Formula	Symmetry	Theory	HSE06 k-linear spin-splitting coefficient at the VBM [eV Å]	Overall single-axis fraction of the CBM spin texture (HSE06) [%]	HSE06+SOC band gap indirectness (E_dir − Eg) [eV]	Overall proportion of VBM spin polarization along one axis from HSE06 [%]	Valley splitting energy at the top of the valence band with the HSE06 hybrid functional [meV]
LaBiWO₆	Pc	HSE06 with spin-orbit coupling	0.22	100	0.34	98	0.000